Calculated properties

With DFT (PBEsol), we obtain for Mg/Ta co-doped rocksalt AlN with 16.7% Mg and 8.33% Ta on the cation sites (fully relaxed Al36Mg8Ta4N48 supercell, one special quasi-random structure) (remark: not checked against measurements) a unit-cell edge length a of 4.136 Å.
Calculations on the gas-phase dissociative ionization e⁻ + MgCp2 → MgCp⁺ + Cp + 2 e⁻ with r2SCAN-D4//ωB97X-D3(BJ) (remark: not checked against measurements) yield a thermochemical threshold E_th(0 K) of 9.93 eV.
With ωB97M-V/SMD//B3LYP-D4, we obtain for Si nitride Si-N scission by HF (Si(NH2)2F-NHSiH3 cluster, aqueous phase) (6 extra explicit H2O, [etchant] = 1 M, associative pathway) (remark: this method missed its lab check; in ωB97M-V/SMD it lies below a neighboring minimum, so is no barrier from that side) a Gibbs free energy of TS3 (H transfer) relative to the separated reactants at 25 °C of -5.7 kJ/mol and a ΔG(TS4) vs. separated reactants (2 H transfers, 25 °C) of -25.2 kJ/mol.
Calculations on the unimolecular decomposition MoBr2(CO)4⁻ → Br + MoBr(CO)4⁻ in vacuum with ωB97M-V//ωB97X-D3(BJ) (remark: not checked against measurements; far from the other functionals) yield a ΔE_diss(0 K) of 2.37 eV.